formula; case; functional; remark; electron affinity (EA) [eV]
Sc₂Se₃; ultrathin sheet, two monolayers in the same orientation, selenium above selenium; mTASK; -; 4.31
NbS₂H; ultrathin sheet, two monolayers in the same orientation, sulfur above sulfur; r2SCAN+rVV10; -; 4.34
Pb2Bi2S5; sheet, two layers, parallel, S over Bi; HSE06; doubtful: the run may have ended in a false, metastable or unconverged electronic or spin state; 5.13
BSe; ultrathin sheet; rVV10; -; 3.12
CrSCl; ultrathin sheet, bilayer, parallel stacking, Cl over Cr; rVV10; doubtful; 5.47
CaTlSCl; sheet, two layers, turned 180°, Tl over S; r2SCAN+rVV10; doubtful; 6.03
LuOBr; ultrathin sheet, bilayer, parallel stacking, Br over O; LDA; -; 3.66
MgSnSi2O6; sheet, two layers, parallel, Sn over Si; LDA; doubtful; 1.24
Ga₂TeSe; ultrathin sheet, 2L, θ = 180°, Se atop Te; PBEsol+D3(BJ); doubtful; 3.73
Ag₂BrI; ultrathin sheet, 2L, θ = 180°, I atop Ag; HSE06@PBE; doubtful; 4.48
Sb2SSe2; sheet, two layers, turned 180°, Se over S; optB88-vdW; -; 5.11
Te₂As₂S; ultrathin sheet, bilayer, parallel stacking, Te over S; HSE06+D3; -; 3.87
NpO₂F₂; ultrathin sheet; PBEsol+U+SOC; -; 6.54
GaSe; ultrathin sheet, 180°-twisted bilayer, Se-on-Se stacking; HSE06+D3; -; 3.61
CdBr₂; ultrathin sheet, 2L, θ = 180°, Br atop Cd; PBEsol+D3; -; 4.35
SnZnS2; sheet; HISS; doubtful; 3.09